## SiOCH model surface of methylated a-SiO2 (2.8 Si-CH3/nm², 1.4 OH/nm²), bis(ethylbenzene)molybdenum adsorbed, surface cell area 1.45 nm²
r2SCAN+rVV10 results
remark: one patch of a glass that a learned potential made; the slab may have a lower form
Δμz of the cell on adsorption, with z along the outward normal and positive meaning positive end outward: 0.25 e Å
adsorption-energy ZPE correction: 0.05 eV
harmonic ΔS of adsorption at 250 °C and 1 bar: -199 J/(mol K)

## bare Cu(111), butanethiol adsorbed, 0.88 nm² cell
r2SCAN+rVV10 results
Δμz of the cell on adsorption, with z along the outward normal and positive meaning positive end outward: 0.55 e Å
work function change upon adsorption: -1.12 eV
adsorption-energy ZPE correction: 0.00 eV
harmonic ΔS of adsorption at 250 °C and 1 bar: -175 J/(mol K)

## amorphous Si3N4 with surface densities of 4.3 NH2 and 4.3 NH per nm², Mo(C6H6)2 adsorbed, surface cell area 1.16 nm²
r2SCAN+rVV10 results
remark: one patch of a glass that a learned potential made; the slab has a lower form
Δμz of the cell on adsorption, with z along the outward normal and positive meaning positive end outward: 0.09 e Å
adsorption-energy ZPE correction: 0.03 eV
harmonic ΔS of adsorption at 250 °C and 1 bar: -168 J/(mol K)

## amorphous HfO2 surface with an OH density of 6.7 nm⁻², tricarbonyl(1,3-cyclohexadiene)ruthenium adsorbed, surface cell area 1.19 nm²
r2SCAN+rVV10 results
remark: one patch of a glass that a learned potential made
Δμz of the cell on adsorption, with z along the outward normal and positive meaning positive end outward: -0.28 e Å
adsorption-energy ZPE correction: 0.02 eV
harmonic ΔS of adsorption at 250 °C and 1 bar: -191 J/(mol K)

## amorphous Al2O3 surface with an OH density of 7.2 nm⁻², PCl3 adsorbed, surface cell area 1.11 nm²
r2SCAN+rVV10 results
remark: includes a surface proton's move; one patch of a glass that a learned potential made; the slab has a lower form
Δμz of the cell on adsorption, with z along the outward normal and positive meaning positive end outward: -0.25 e Å
adsorption-energy ZPE correction: 0.05 eV
harmonic ΔS of adsorption at 250 °C and 1 bar: -169 J/(mol K)

## bare TiN(100), bis(cyclopentadienyl)ruthenium adsorbed, 1.16 nm² cell
r2SCAN+rVV10 results
Δμz of the cell on adsorption, with z along the outward normal and positive meaning positive end outward: 0.23 e Å
work function change upon adsorption: -0.38 eV
adsorption-energy ZPE correction: 0.00 eV
harmonic ΔS of adsorption at 250 °C and 1 bar: -152 J/(mol K)

## bare W(110) surface, RuO4 adsorbed, surface cell area 1.13 nm²
r2SCAN+rVV10 results
remark: a lower, reacted state exists
Δμz of the cell on adsorption, with z along the outward normal and positive meaning positive end outward: -0.26 e Å
work function change upon adsorption: 0.38 eV
adsorption-energy ZPE correction: 0.01 eV
harmonic ΔS of adsorption at 250 °C and 1 bar: -188 J/(mol K)

## bare Ru(0001), (diisopropylamino)silane adsorbed, 1.01 nm² cell
r2SCAN+rVV10 results
remark: a lower, reacted state exists
Δμz of the cell on adsorption, with z along the outward normal and positive meaning positive end outward: 0.50 e Å
work function change upon adsorption: -0.91 eV
adsorption-energy ZPE correction: -0.08 eV
harmonic ΔS of adsorption at 250 °C and 1 bar: -190 J/(mol K)

## hydroxylated (-111) surface of monoclinic ZrO2, with 4.5 bridging OH groups per nm², RuO4 adsorbed, surface cell area 1.33 nm²
r2SCAN+rVV10 results
remark: includes a rearrangement of the surface
Δμz of the cell on adsorption, with z along the outward normal and positive meaning positive end outward: -0.33 e Å
adsorption-energy ZPE correction: 0.02 eV
harmonic ΔS of adsorption at 250 °C and 1 bar: -179 J/(mol K)

## hydrogen-terminated silicon (110) surface with one H atom on each topmost Si, SiCl4 adsorbed, surface cell area 1.25 nm²
r2SCAN+rVV10 results
Δμz of the cell on adsorption, with z along the outward normal and positive meaning positive end outward: 0.03 e Å
adsorption-energy ZPE correction: 0.01 eV
harmonic ΔS of adsorption at 250 °C and 1 bar: -145 J/(mol K)

## amorphous Ta2O5 surface with an OH density of 4.7 nm⁻², H2 adsorbed on a full inhibitor layer of (dimethylamino)trimethylsilane (bound by SiMe3(NMe2) + H* → SiC3H9* + C2H7N; 3.9 per nm²), surface cell area 1.27 nm²
r2SCAN+rVV10 results
remark: one patch of a glass that a learned potential made; the slab has a lower form
Δμz of the cell on adsorption, with z along the outward normal and positive meaning positive end outward: 0.01 e Å
adsorption-energy ZPE correction: 0.04 eV
harmonic ΔS of adsorption at 250 °C and 1 bar: -61 J/(mol K)